Simulation summary

Calculations on SnRhCu₂ (P4/mmm) with DFT (r2SCAN) yield a bulk elastic modulus of 164 GPa.
With DFT (r2SCAN), we obtain for Li₂VO₆P (Pna2₁) a bulk elastic modulus of 69 GPa.